Simulation summary

- five-coordinate site of ScF₃(100), ligand transfer F* + Si(CH3)4 → CH3* + SiF(CH3)3, which hands CH3 to a top Sc atom (originally bonded to 5 F), surface unit cell of 1.62 nm²: RPBE//r2SCAN+rVV10 (remark: r2SCAN+rVV10 missed its lab check on barriers) ΔE‡ relative to the adsorbed state 2.38 eV, E_TS relative to the separated reactants 2.30 eV, reverse reaction barrier with the products still adsorbed 1.06 eV
- compacted SiO₂ glass, one Cl2 molecule, guest in the most stable position of one cell, its centre 2.48 Å from the nearest atom of the empty glass, nearest guest–host pair Cl–O at 2.61 Å: rev-vdW-DF2 on r2SCAN+rVV10 geometries (remark: not checked against measurements; the glass is a bond-switching model; for the intact gas, which may also react with the glass) gas insertion energy E_ins (w.r.t. the free gas, negative for binding) 0.42 eV